Simulation summary

Task: estimate the r²SCAN+rVV10 result for a bilayer of α-In2Se3-type In2S3 (fourfold side up) on α-In2Se3-type In2S3 (fourfold side down) midway between AbBcA BaCcB and AbBcA CbAaC stacking (at -4% biaxial strain, sites lettered from the bottom, anions in capitals) (remark: not checked against measurements; a layer's own planes slip at some shifts, so it may keep its form only by symmetry).
Answer: total energy minus that of the AbBcA BaCcB-stacked structure 15.96 meV per unit cell and interlayer distance between facing atomic planes 3.175 angstrom